Compound & Space group & Functional & Result \\
\hline
C$_{15}$H$_{14}$AuCl$_{2}$NS$_{2}$ & C2/c, #15 & r2SCAN+rVV10 & abs(C$_{Q}$) for Au 119 MHz; highest Au NQR frequency 60.3 MHz \\
intermetallic Zr$_{3}$Au$_{2}$Al & Fd$\bar{3}$m, #227 & r²SCAN & abs(C$_{Q}$) for Au 176 MHz; highest Au NQR frequency 87.8 MHz \\
Al$_{2}$IrPdSn$_{2}$Y$_{3}$ & Amm2, #38 & r²SCAN & abs(C$_{Q}$) for Pd 15.6 MHz; highest Pd NQR frequency 4.25 MHz \\
strontium iridium silicide (SrIr$_{2}$Si$_{2}$) & Fddd, #70 & r²SCAN & abs(C$_{Q}$) for Ir 160 MHz; highest Ir NQR frequency 82.4 MHz \\
magnesium iridium phosphide (Mg$_{2}$Ir$_{2}$P) & P4/mbm, #127 & r²SCAN & abs(C$_{Q}$) for Ir 266 MHz; highest Ir NQR frequency 140 MHz \\
copper gold selenide (CuAuSe$_{4}$) & P2$_{1}$/m, #11 & r²SCAN & abs(C$_{Q}$) for Au 306 MHz; highest Au NQR frequency 153 MHz \\
intermetallic SrAu$_{2}$Ga$_{2}$ & I4/mmm, #139 & r²SCAN & abs(C$_{Q}$) for Au 45.2 MHz; highest Au NQR frequency 22.6 MHz \\
ordered Rb$_{0.5}$K$_{1.5}$AuBi & Pm, #6 & r2SCAN+rVV10 & abs(C$_{Q}$) for Au 572 MHz; highest Au NQR frequency 286 MHz \\
LuOs3B2 & P6/mmm & r²SCAN & abs(C$_{Q}$) for Os 350 MHz; highest Os NQR frequency 193 MHz; B-site V$_{zz}$ -0.13 ×10²¹ V/m²; abs(C$_{Q}$) for B 0.124 MHz; highest B NQR frequency 0.062 MHz \\
hafnium osmium hydride (Hf$_{2}$OsH$_{2}$) & I4/mmm, #139 & r²SCAN & abs(C$_{Q}$) for Os 215 MHz; highest Os NQR frequency 108 MHz \\
intermetallic Ca$_{8}$ZnIn$_{2}$ & Immm, #71 & r²SCAN & abs(C$_{Q}$) for In 116 MHz; highest In NQR frequency 18.9 MHz \\
intermetallic KAuSn$_{3}$ & I4mm, #107 & r²SCAN & abs(C$_{Q}$) for Au 115 MHz; highest Au NQR frequency 57.3 MHz \\